First-principles data

When Zn_3 on one layer of hexagonal BN (h-BN) (most stable isomer not lying flat on the surface) is calculated with r²SCAN+rVV10, the smallest Zn-Zn separation within the cluster is 2.72 angstrom, the closest contact with a surface N atom is 3.44 angstrom, the net Bader charge of the cluster is 0.04 e, the net Hirshfeld spin moment of the cluster is 0.0 μB and the adhesion energy relative to the free cluster frozen in its supported geometry (positive = bound) is 0.29 eV.